Calculated properties

1. InBP2 [R3m], (0001) plane strained biaxially by +1%: PBE (remark: doubtful: the gap is so narrow that the bands may be crossed or inverted) computed E_g^dir 0.145 eV
2. Ni [Fm-3m]: PBEsol electronic density of states near the Fermi level (within about 0.2 eV) 1.649 states/eV per atom, average Fermi velocity 2.842 10⁵ m/s, spin polarization ratio near the Fermi energy -79.28 %, Hill-averaged shear modulus G_H 105.7 GPa, isotropic Young's modulus in the Voigt–Reuss–Hill (VRH) scheme 274.4 GPa, elastic constant C11 312.5 GPa; vs observed: shear modulus 76 GPa (electroformed), Young's modulus 200 GPa (fcc, 298 K), C11 247 GPa (cubic, single crystal, 298 K)